DFT results

## W(110)-(2×1)-O (0.5 ML, threefold hollow sites), reaction Ru(EtCp)2 → C14H17Ru* + H* (by C-H scission, on the surface's metal atoms; Ru(EtCp)2 = bis(ethylcyclopentadienyl)ruthenium) at a full inhibitor layer of (dimethylamino)trimethylsilane (bound by SiMe3(NMe2) → SiC3H9* + C2H6N*; 1.2 per nm²), less one molecule per cell,, 1.70 nm² slab cell, gas phase at 10 Pa
transition-state theory on rev-vdW-DF2//r2SCAN+rVV10 results
remark: not checked against measurements; with estimated vibrations
Arrhenius activation energy referenced to the adsorbed state at 250 °C: 0.66 eV
log10 of the forward rate constant from the adsorbed state (s⁻¹) at 250 °C: 7.1
log10 of the reverse rate constant in s⁻¹ at 250 °C: 7.5
base-10 logarithm of the reactive sticking coefficient, 250 °C: -2.5

## Ru(0001), with a quarter layer of O in hcp hollows (2×2), reaction C3H9Si* → CH3* + C2H6Si* at a full inhibitor layer of (dimethylamino)trimethylsilane (bound by SiMe3(NMe2) → SiC3H9* + C2H6N*; 1.1 per nm²), 1.76 nm² cell
transition-state theory on r2SCAN+rVV10 results
remark: this method missed its lab check on layers' densities and losses; faster ways of decomposing weren't searched; the product can fall back, so it assumes a further step that takes 1 s; the products may lie far above their lowest places; with estimated vibrations
log10 of the net rate per site in s⁻¹ at 150 °C, ignoring competing reactions: -9.3
log10 of the net rate per site in s⁻¹ at 250 °C, ignoring competing reactions: -7.6
log10 of the net rate per site in s⁻¹ at 350 °C, ignoring competing reactions: -6.5
log10 of the net rate per site in s⁻¹ at 450 °C, ignoring competing reactions: -5.7